We ran r2SCAN on AgCuNiSn(010) surface (Ama2, No. 40) (d_slab = 13.4 Å) and found that its density of states within about 0.2 eV of the Fermi energy is 0.470 states/eV per atom.
We ran r2SCAN on IrMgNiSc(110) surface (F-43m, No. 216) (d_slab = 6.6 Å) and found that its density of states within about 0.2 eV of the Fermi energy is 0.490 states/eV per atom.
When a (100) film of Zr2Co2Sn (about 11 Å thick (on the ordered crystal's own axes), with Fe for the outermost Co) is calculated with PBEsol, the density of states within about 0.2 eV of the Fermi energy is 0.984 states/eV per atom, the spin polarization near the Fermi level is -25.70 % and the maximum spin magnetic moment on a single atom is 1.919 μB.
We ran HSE03 on the (100) surface of TiNb2Mo3 (Cmm2) (9.5 Å film) and found that its density of states within about 0.2 eV of the Fermi energy is 0.858 states/eV per atom.
We ran HSEsol on CoCuRu2(11-20) surface (P-6m2, No. 187) (d_slab = 6.5 Å) and found that its density of states within about 0.2 eV of the Fermi energy is 0.433 states/eV per atom, its spin polarization near the Fermi level is -25.51 % and its maximum spin magnetic moment on a single atom is 2.256 μB.
When a film with its surfaces parallel to the (010) planes of In3IrRh2 (thickness ≈ 13 Å, indexed as {110} in the underlying cubic cell, Ga substituted for the outermost In) is calculated with HSE06, the density of states within about 0.2 eV of the Fermi energy is 0.360 states/eV per atom.
When Ag2Al2Cu(11-20) surface (R3m, No. 160) (d_slab = 7.1 Å) is calculated with HSE06, the density of states within about 0.2 eV of the Fermi energy is 0.286 states/eV per atom.
When the (110) surface of IrRhNi2Al4 (P4/mmm) (10.4 Å film) is calculated with LDA, the density of states within about 0.2 eV of the Fermi energy is 0.449 states/eV per atom.